Relaxed structures from a DFT study of the reaction Ga(CH3)3(g) → Ga(CH3)2* + CH3* (dissociative adsorption; Ga(CH3)2 goes to the As atom and CH3 to the Ga atom) at two bonded surface atoms (bare Ga and bare As) on clean GaAs(110), strained by +3.0% in its plane

They can include metastable forms and reference structures, such as a clean host or a free molecule. Learned potentials proposed many of the starting structures, and made any amorphous part.

A slab (As30Ga30H12), relaxed in r2SCAN+rVV10 with the first 24 atoms held:
72
Lattice="12.34 0 0 0 11.6343 0 0 0 27.5" pbc="T T F"
H 0 0.541 6.032
H 4.113 0.541 6.032
H 8.227 0.541 6.032
H 2.057 3.846 6
H 6.17 3.846 6
H 10.283 3.846 6
H 0 6.358 6.032
H 4.113 6.358 6.032
H 8.227 6.358 6.032
H 2.057 9.663 6
H 6.17 9.663 6
H 10.283 9.663 6
As 0 1.454 7.26
As 4.113 1.454 7.26
As 8.227 1.454 7.26
Ga 2.057 2.909 7.26
Ga 6.17 2.909 7.26
Ga 10.283 2.909 7.26
As 0 7.271 7.26
As 4.113 7.271 7.26
As 8.227 7.271 7.26
Ga 2.057 8.726 7.26
Ga 6.17 8.726 7.26
Ga 10.283 8.726 7.26
As 2.057 4.309 9.249
As 6.17 4.31 9.249
As 10.283 4.31 9.25
Ga -0.001 5.732 9.196
Ga 4.113 5.732 9.196
Ga 8.227 5.733 9.196
As 2.056 10.127 9.249
As 6.17 10.127 9.249
As 10.283 10.126 9.25
Ga 0 11.55 9.196
Ga 4.114 11.55 9.196
Ga 8.227 11.55 9.196
As 0 1.383 11.181
As 4.114 1.383 11.182
As 8.227 1.383 11.182
Ga 2.057 2.817 11.19
Ga 6.17 2.817 11.19
Ga 10.283 2.817 11.191
As -0.001 7.2 11.182
As 4.113 7.2 11.182
As 8.226 7.2 11.182
Ga 2.056 8.635 11.191
Ga 6.169 8.634 11.19
Ga 10.283 8.633 11.191
As 2.057 4.333 13.163
As 6.17 4.332 13.164
As 10.283 4.332 13.164
Ga 0 5.752 13.21
Ga 4.114 5.752 13.209
Ga 8.227 5.751 13.211
As 2.057 10.15 13.163
As 6.17 10.15 13.163
As 10.284 10.15 13.163
Ga 0.001 11.569 13.209
Ga 4.115 11.569 13.21
Ga 8.228 11.569 13.21
Ga 2.055 2.421 14.655
Ga 6.168 2.42 14.656
Ga 10.282 2.42 14.655
Ga 2.055 8.238 14.655
Ga 6.168 8.237 14.655
Ga 10.283 8.237 14.655
As -0.001 1.249 15.302
As 4.112 1.249 15.303
As 8.226 1.249 15.302
As -0.001 7.067 15.302
As 4.113 7.067 15.302
As 8.226 7.066 15.302

A slab (As30C3Ga31H21), relaxed in r2SCAN+rVV10 with the first 24 atoms held:
85
Lattice="12.34 0 0 0 11.6343 0 0 0 27.5" pbc="T T F"
H 0 0.541 6.032
H 4.113 0.541 6.032
H 8.227 0.541 6.032
H 2.057 3.846 6
H 6.17 3.846 6
H 10.283 3.846 6
H 0 6.358 6.032
H 4.113 6.358 6.032
H 8.227 6.358 6.032
H 2.057 9.663 6
H 6.17 9.663 6
H 10.283 9.663 6
As 0 1.454 7.26
As 4.113 1.454 7.26
As 8.227 1.454 7.26
Ga 2.057 2.909 7.26
Ga 6.17 2.909 7.26
Ga 10.283 2.909 7.26
As 0 7.271 7.26
As 4.113 7.271 7.26
As 8.227 7.271 7.26
Ga 2.057 8.726 7.26
Ga 6.17 8.726 7.26
Ga 10.283 8.726 7.26
As 2.055 4.311 9.25
As 6.172 4.31 9.25
Ga 4.113 5.732 9.197
Ga 8.229 5.734 9.2
Ga 12.337 5.734 9.2
As 2.056 10.125 9.246
As 6.17 10.125 9.246
Ga 0 11.549 9.196
Ga 4.113 11.547 9.191
Ga 8.227 11.549 9.196
As 10.283 4.309 9.251
As 10.283 10.125 9.253
As 4.113 1.39 11.172
As 8.229 1.384 11.184
As 12.337 1.384 11.184
Ga 2.051 2.819 11.191
Ga 6.175 2.818 11.191
Ga 10.283 2.824 11.198
As 4.113 7.195 11.182
As 8.228 7.198 11.189
As 12.338 7.199 11.189
Ga 2.055 8.626 11.179
Ga 6.171 8.625 11.178
Ga 10.283 8.635 11.199
As 2.054 10.126 13.137
As 6.172 10.127 13.136
As 2.057 4.342 13.162
As 6.17 4.34 13.162
As 10.283 4.347 13.17
Ga 0.001 5.776 13.239
Ga 4.114 5.772 13.229
Ga 8.225 5.774 13.237
As 10.283 10.147 13.177
Ga 4.112 11.53 13.155
Ga 0.008 11.56 13.205
Ga 8.218 11.56 13.204
Ga 1.998 2.447 14.662
Ga 6.226 2.446 14.663
Ga 10.281 2.432 14.65
Ga 10.283 8.242 14.689
Ga 2.06 8.313 14.773
Ga 6.166 8.304 14.762
As 4.111 1.299 15.2
As 8.241 1.237 15.313
As 12.322 1.24 15.312
As -0.001 7.08 15.334
As 4.114 7.061 15.308
As 8.226 7.078 15.333
H 6.142 10.412 16.014
H 1.988 10.485 16.015
H 2.73 9.143 16.978
C 2.429 10.199 16.975
C 5.758 10.215 17.022
H 5.504 9.155 17.14
Ga 4.086 11.278 17.327
H 1.651 10.326 17.73
H 6.566 10.449 17.717
H 3.164 1.624 18.686
C 4.042 0.98 18.769
H 4.934 1.61 18.758
H 3.999 0.478 19.74

A slab (As30C3Ga31H21), relaxed in r2SCAN+rVV10 with the first 24 atoms held:
85
Lattice="12.34 0 0 0 11.6343 0 0 0 27.5" pbc="T T F"
H 0 0.541 6.032
H 4.113 0.541 6.032
H 8.227 0.541 6.032
H 2.057 3.846 6
H 6.17 3.846 6
H 10.283 3.846 6
H 0 6.358 6.032
H 4.113 6.358 6.032
H 8.227 6.358 6.032
H 2.057 9.663 6
H 6.17 9.663 6
H 10.283 9.663 6
As 0 1.454 7.26
As 4.113 1.454 7.26
As 8.227 1.454 7.26
Ga 2.057 2.909 7.26
Ga 6.17 2.909 7.26
Ga 10.283 2.909 7.26
As 0 7.271 7.26
As 4.113 7.271 7.26
As 8.227 7.271 7.26
Ga 2.057 8.726 7.26
Ga 6.17 8.726 7.26
Ga 10.283 8.726 7.26
As 6.169 4.313 9.25
Ga 0.007 5.73 9.194
Ga 4.104 5.73 9.197
Ga 8.23 5.73 9.193
As 6.17 10.123 9.249
As 10.284 10.126 9.25
Ga 4.113 11.545 9.186
Ga 8.228 11.549 9.196
Ga -0.001 11.553 9.199
As 2.056 4.302 9.256
As 10.285 4.31 9.25
As 2.055 10.125 9.25
As 0.001 1.391 11.18
As 4.108 1.406 11.15
As 8.231 1.388 11.182
Ga 2.042 2.834 11.223
Ga 6.176 2.82 11.191
Ga 10.289 2.825 11.198
As 4.109 7.187 11.194
As 8.231 7.192 11.181
As 12.338 7.196 11.182
Ga 2.053 8.627 11.188
Ga 6.17 8.614 11.178
Ga 10.285 8.632 11.19
As 6.173 10.144 13.136
Ga 4.106 11.542 13.105
As 2.044 4.27 13.206
As 6.161 4.335 13.172
As 10.294 4.333 13.177
Ga 0.037 5.74 13.205
Ga 4.057 5.732 13.228
Ga 8.233 5.745 13.211
As 2.039 10.159 13.152
As 10.3 10.156 13.152
Ga 8.238 11.557 13.193
Ga 12.339 11.625 13.23
Ga 6.173 8.239 14.64
Ga 10.285 8.25 14.644
Ga 6.298 2.431 14.658
Ga 10.318 2.417 14.67
Ga 2.047 8.255 14.658
As 4.092 1.425 15.067
Ga 1.883 2.82 15.211
As 8.278 1.223 15.312
As 12.315 1.235 15.327
As 4.111 7.091 15.306
As 8.228 7.077 15.297
As 12.336 7.077 15.296
H 6.688 10.446 16.402
H 1.702 10.632 16.477
Ga 4.223 11.182 16.589
C 2.11 3.816 16.896
H 3.036 4.391 16.88
H 1.274 4.506 17.027
C 2.503 10.483 17.203
C 5.942 10.477 17.199
H 2.589 9.425 17.465
H 5.813 9.483 17.634
H 2.13 3.123 17.74
H 6.348 11.14 17.969
H 2.209 11.025 18.108
